Calculated properties

formula, symmetry, system, functional, remark, a_iso(⁴⁵Sc) [MHz], ⁴⁵Sc dipolar hyperfine coupling constant T (A∥ = a_iso + 2T) [MHz]
4H-carborundum, -, "Mg dopant on a Si site paired with a Sc dopant on a Si site, 4H polytype, charge -1, spin 1, on the hexagonal site of Si and the quasi-cubic site of Si, about C1 symmetry, nucleus: Sc with 4 C at 2.10 to 2.18 Å, part of the defect, 2.1 Å from the atom with the most spin", PBEsol on HSE06 geometries, transition-metal guests' couplings missed their lab check; the ground state is unsure, 1.20, 12.6
B1 magnesium monoxide, -, "Sc dopant on a Mg site paired with a Sc dopant on a Mg site, charge 0, spin 1, about D2h symmetry, nucleus: Sc with 6 O at 2.17 to 2.25 Å, part of the defect and with the most spin, mean of 2 alike", HSE06 hybrid DFT, "transition-metal guests' couplings missed their lab check; the orbital term is left out, and may be large", -8.82, 12.0
hafnium zirconate (HfZrO₄), Pc, "La dopant on a Zr site paired with a Sc dopant on a Hf site, polar orthorhombic phase, Hf and Zr in alternate (001) planes, charge -1, spin 1/2, about C1 symmetry, nucleus: Sc with 7 O at 2.03 to 2.40 Å, part of the defect, 2.09 Å from the atom with the most spin", PBEsol on HSE06 geometries, transition-metal guests' couplings missed their lab check; this charge is never the stable one, -9.74, 0.91
wurtzite AlN, P63mc, "Hf on Al's site next to Sc on Al's site, charge -1, spin 1, about Cs symmetry, nucleus: Sc with 4 N at 2.09 to 2.15 Å, part of the defect, 2.79 Å from the atom with the most spin", DD-PBE0 on HSE06 geometries, "transition-metal guests' couplings missed their lab check; the orbital term is left out, and may be large", 9.60, 8.49
wurtzite GaN, P63mc, "Sc on Ga's site next to interstitial N, charge 0, spin 1/2, about C1 symmetry, nucleus: Sc with 5 N at 2.01 to 2.16 Å, part of the defect, 2.01 Å from the atom with the most spin", PBEsol on HSE06 geometries, transition-metal guests' couplings missed their lab check, -9.78, 3.44
baddeleyite-type hafnium(IV) oxide, -, "Sc dopant on a Hf site paired with an O monovacancy, charge 0, spin 1/2, on the O site with 3 Hf at a mean 2.08 Å, about C1 symmetry, nucleus: Sc with 6 O at 2.05 to 2.23 Å, part of the defect, 4.1 Å from the atom with the most spin", HSE06 hybrid DFT, transition-metal guests' couplings missed their lab check, 51.2, 8.81
monoclinic zirconium(IV) oxide, -, "Nb dopant on a Zr site paired with a Sc dopant on a Zr site, charge +1, spin 1/2, about C1 symmetry, nucleus: Sc with 7 O at 2.12 to 2.31 Å, part of the defect, 2.2 Å from the atom with the most spin", PBEsol on HSE06 geometries, "transition-metal guests' couplings missed their lab check; a lower, rearranged state exists", -8.70, 0.36